Simulation summary

Task: estimate the GFN1-xTB (tight binding) result for Al3BP3As (Pmm2) (-0.5% (001) biaxial strain).
Answer: energy relative to the unstrained cell 0.350 meV/atom and mean in-plane stress, positive in tension -0.601 GPa

Task: estimate the PBEsol result for Ga2Al2BP5 (R3m) (+1.5% biaxial strain in the (10-10) plane).
Answer: energy relative to the unstrained cell 5.034 meV/atom and mean in-plane stress, positive in tension 2.853 GPa

Q: What does r2SCAN+D3(BJ) give for Cd2MgTe3 (Cmc21) (uniaxial strain ε = -0.75% along [001])?
A: The energy relative to the unstrained cell is 0.319 meV/atom and the uniaxial stress, positive in tension is -0.396 GPa.

Q: What does MACE-MPA-0+D3(BJ) (machine-learned potential) give for Mo2BaK2O8 (R-3m) (uniaxial strain ε = +1% along [1-100])?
A: The energy relative to the unstrained cell is 0.168 meV/atom and the uniaxial stress, positive in tension is 0.303 GPa.

Q: What does Stillinger-Weber (force field) give for Hg4Se3Te (R3m) (-2.4% (11-20) biaxial strain)?
A: The energy relative to the unstrained cell is 7.902 meV/atom and the mean in-plane stress, positive in tension is -1.801 GPa.

Q: What does PET-OMat-S (machine-learned potential) give for germanium oxide (Ima2) (uniaxial strain ε = -1% along [100])?
A: The energy relative to the unstrained cell is 0.259 meV/atom and the uniaxial stress, positive in tension is -0.402 GPa.

Q: What does rigid-ion Morse (force field) give for MgCa3O4 (Cmmm) (uniaxial strain ε = +1.6% along [001])?
A: The energy relative to the unstrained cell is 1.418 meV/atom and the uniaxial stress, positive in tension is 2.222 GPa.

Task: estimate the r2SCAN result for strontium hafnium oxide (Cmcm) (-1.5% (001) biaxial strain).
Answer: energy relative to the unstrained cell 5.928 meV/atom and mean in-plane stress, positive in tension -4.797 GPa

Q: What does PBEsol give for hexagonal barium dibromide (P-62m) (uniaxial strain ε = +1.5% along [1-100])?
A: The energy relative to the unstrained cell is 0.712 meV/atom and the uniaxial stress, positive in tension is 0.466 GPa.

Q: What does r2SCAN give for AuAg3Se2 (R32) (+2% axial strain along [11-20] at fixed cross-section)?
A: The energy relative to the unstrained cell is 1.771 meV/atom and the uniaxial stress, positive in tension is 1.269 GPa.

Task: estimate the r2SCAN result for Al3GaN2P2 (Pm) (uniaxial strain ε = +1.5% along [001]).
Answer: energy relative to the unstrained cell 1.908 meV/atom and uniaxial stress, positive in tension 2.797 GPa

Task: estimate the PBEsol result for Al5P2As3 (I-4m2) (+2% (110) biaxial strain).
Answer: energy relative to the unstrained cell 5.986 meV/atom and mean in-plane stress, positive in tension 2.149 GPa

Task: estimate the PBEsol result for AlInSbBi (Pmm2) (-0.8% (010) biaxial strain).
Answer: energy relative to the unstrained cell 1.067 meV/atom and mean in-plane stress, positive in tension -0.659 GPa

Q: What does LDA give for NaRbS (P4/nmm) (uniaxial strain ε = -0.5% along [001])?
A: The energy relative to the unstrained cell is 0.054 meV/atom and the uniaxial stress, positive in tension is -0.136 GPa.

Q: What does PBEsol give for A15 AuV3 (+2.4% (001) biaxial strain)?
A: The energy relative to the unstrained cell is 19.53 meV/atom and the mean in-plane stress, positive in tension is 9.067 GPa.

Task: estimate the MEAM (force field) result for aluminium nitride (P42/mnm) (+3% axial strain along [110] at fixed cross-section) (remark: doubtful: it relaxed to a cell whose proportions differ from the given one's by over 8%).
Answer: energy relative to the unstrained cell 8.330 meV/atom and uniaxial stress, positive in tension 8.004 GPa

Task: estimate the PBEsol result for TaLaBa2O6 (R-3) (-2% (0001) biaxial strain).
Answer: energy relative to the unstrained cell 8.609 meV/atom and mean in-plane stress, positive in tension -4.208 GPa

Q: What does PET-MAD-S 1.6 (machine-learned potential) give for AlNi2Ta (Fm-3m) (+0.5% (001) biaxial strain)?
A: The energy relative to the unstrained cell is 0.298 meV/atom and the mean in-plane stress, positive in tension is 0.759 GPa.

Q: What does rVV10 give for montroydite (mercury oxide) (Pnma) (+1% (001) biaxial strain)?
A: The energy relative to the unstrained cell is 0.870 meV/atom and the mean in-plane stress, positive in tension is 0.818 GPa.

Task: estimate the PET-OMAD-S (machine-learned potential) result for Sn2Ag2Ba (I4/mmm) (-1.5% (100) biaxial strain).
Answer: energy relative to the unstrained cell 3.893 meV/atom and mean in-plane stress, positive in tension -1.659 GPa

Q: What does SevenNet-l3i5 (machine-learned potential) give for Al2PdIr2FeTi2 (P-4m2) (ε_biax = +2% in the (001) plane, all other strains zero)?
A: The energy relative to the unstrained cell is 13.08 meV/atom and the mean in-plane stress, positive in tension is 6.998 GPa.

Q: What does LDA give for 8H-carborundum (P63mc) (uniaxial strain ε = +1.5% along [1-100])?
A: The energy relative to the unstrained cell is 3.009 meV/atom and the uniaxial stress, positive in tension is 7.035 GPa.

Task: estimate the CHGNet 0.3.0 (machine-learned potential) result for HP-Bi2O3 (P31c) (-0.8% biaxial strain in the (10-10) plane).
Answer: energy relative to the unstrained cell 0.331 meV/atom and mean in-plane stress, positive in tension -0.398 GPa

Q: What does r2SCAN give for In3Al2P2As3 (R3m) (+1% biaxial strain in the (0001) plane)?
A: The energy relative to the unstrained cell is 2.248 meV/atom and the mean in-plane stress, positive in tension is 1.413 GPa.

Q: What does r2SCAN give for BSi2P (I-42d) (+1.2% uniaxial strain along [100])?
A: The energy relative to the unstrained cell is 1.374 meV/atom and the uniaxial stress, positive in tension is 2.467 GPa.

Q: What does MACE-MPA-0+D3(BJ) (machine-learned potential) give for YBiO2I2 (P4mm) (+3% biaxial strain in the (001) plane)?
A: The energy relative to the unstrained cell is 17.09 meV/atom and the mean in-plane stress, positive in tension is 3.638 GPa.

Task: estimate the PBEsol result for Zn2Hg3Te5 (I-4m2) (uniaxial strain ε = +1.2% along [001]).
Answer: energy relative to the unstrained cell 0.416 meV/atom and uniaxial stress, positive in tension 0.355 GPa

Task: estimate the r2SCAN-L result for Ag2KSbSe4 (I-42m) (-0.5% (100) biaxial strain).
Answer: energy relative to the unstrained cell -6.355 meV/atom and mean in-plane stress, positive in tension 0.463 GPa

Q: What does HSE06 give for Ge2Sn5Si (Cmm2) (-3% (001) biaxial strain)?
A: The energy relative to the unstrained cell is 18.25 meV/atom and the mean in-plane stress, positive in tension is -3.258 GPa.

Q: What does PET-OMAD-S (machine-learned potential) give for GaPt2TiSr (I-4m2) (-1% (001) biaxial strain)?
A: The energy relative to the unstrained cell is 1.404 meV/atom and the mean in-plane stress, positive in tension is -1.152 GPa.

Q: What does r2SCAN+D3(BJ) give for antimonselite (antimony(III) selenide) (uniaxial strain ε = -1% along [001])?
A: The energy relative to the unstrained cell is 0.303 meV/atom and the uniaxial stress, positive in tension is -0.360 GPa.

Task: estimate the EAM (force field) result for L12 Pt3Ag (Pm-3m) (+1.6% uniaxial strain along [001], other dimensions held).
Answer: energy relative to the unstrained cell 3.634 meV/atom and uniaxial stress, positive in tension 4.673 GPa